First-principles data

CoIrAg intermetallic in I4mm, no. 107
functional: PET-OMat-S (machine-learned potential)
formation energy per atom: 0.26 eV per atom

wulfenite (lead molybdenum oxide)
functional: GGA-PBEsol
formation energy per atom: -1.89 eV per atom
expt.: formation enthalpy = -1053.1 kJ/mol (tetragonal, 298 K)

BaMg₂SbBi in P3m1, no. 156
functional: WC
formation energy per atom: -0.75 eV per atom

SrPb2Br5Cl in Cm
functional: GGA-PBEsol
formation energy per atom: -1.48 eV per atom

barium strontium antimonide BaSrSb in P4/nmm, no. 129
functional: GGA-PBEsol
formation energy per atom: -0.82 eV per atom

RbYRuH6 in F-43m
functional: RPA@r2SCAN
formation energy per atom: -0.32 eV per atom

Mn₂SiSe₄ in Cmmm, no. 65
functional: optB86b-vdW
remark: doubtful: it includes the strain energy of another functional's geometry
formation energy per atom: -0.32 eV per atom

CaNbNO₂ in P4mm, no. 99
functional: rSCAN
formation energy per atom: -2.52 eV per atom

strontium rhodium gallium nitride Sr₂RhGaN in P4/mmm, no. 123
functional: GGA-PBEsol
formation energy per atom: -0.49 eV per atom

NaK2AlF6 in Fm-3m
functional: r2SCAN+rVV10
formation energy per atom: -3.52 eV per atom

cesium rubidium calcium arsenide CsRbCa₂As₂ in P4mm, no. 99
functional: GGA-PBEsol
formation energy per atom: -0.87 eV per atom

BaMg₄La intermetallic in F4̄3m, no. 216
functional: r²SCAN
formation energy per atom: -0.09 eV per atom

half-Heusler NbIrGe in F-43m
functional: optB88-vdW
formation energy per atom: -0.54 eV per atom

NbTiCN in P6̄m2, no. 187
functional: r²SCAN
formation energy per atom: -0.95 eV per atom

Sc₃RuAl₃Sn₂ intermetallic in P6̄2m, no. 189
functional: GGA-PBEsol
formation energy per atom: -0.66 eV per atom

potassium lithium tin selenide K₂Li₂SnSe₄ in C2/m, no. 12
functional: r2SCAN+D3(BJ)-ATM
formation energy per atom: -1.15 eV per atom

cadmium mercury sulfide Cd₂HgS₃ in P6₃mc, no. 186
functional: r²SCAN
formation energy per atom: -0.63 eV per atom

SrCuSn₃ intermetallic in I4mm, no. 107
functional: rSCAN
formation energy per atom: -0.32 eV per atom

Ti₂WPd intermetallic in P4/mmm, no. 123
functional: MACE-MPA-0 (machine-learned potential)
formation energy per atom: -0.37 eV per atom

titanium niobium boride TiNb₂B₆ in R3̄m, no. 166
functional: HSE
formation energy per atom: -0.94 eV per atom

molybdenum ruthenium silicide MoRu₃Si₂ in P4/mmm, no. 123
functional: HSE
formation energy per atom: -0.61 eV per atom

strontium hafnium platinum arsenide SrHfPtAs₂ in I4̄m2, no. 119
functional: HSE
formation energy per atom: -1.12 eV per atom

Na4SrP2 in R-3m
functional: r2SCAN+SOC
formation energy per atom: -0.65 eV per atom

AlSbF₆ in C2/m, no. 12
functional: SevenNet-0 (machine-learned potential)
formation energy per atom: -2.87 eV per atom

V2CdCl6 in C2/m
functional: GGA-PBEsol
remark: not the ground state; doubtful: it includes the strain energy of another functional's geometry
formation energy per atom: -1.22 eV per atom

potassium yttrium indium iodide KYIn₂I₆ in R3, no. 146
functional: BEEF-vdW
formation energy per atom: -1.29 eV per atom

potassium sodium copper selenide KNaCu₂Se₂ in P3̄m1, no. 164
functional: PET-OMat-S (machine-learned potential)
formation energy per atom: -0.65 eV per atom

Al₂B₃P₄Sb in R3m, no. 160
functional: GGA-PBEsol
formation energy per atom: -0.10 eV per atom

Al₂STe₂ in I4₁md, no. 109
functional: MACE-MPA-0 (machine-learned potential)
formation energy per atom: -0.60 eV per atom

magnesium copper indium telluride MgCuInTe₃ in Cm, no. 8
functional: HSE
remark: doubtful: it includes the strain energy of another functional's geometry
formation energy per atom: -0.61 eV per atom

V₂CSe₂ in R3̄m, no. 166
functional: rVV10
formation energy per atom: -0.60 eV per atom

calcium copper phosphide CaCuP in P6₃/mmc, no. 194
functional: HSE
formation energy per atom: -0.96 eV per atom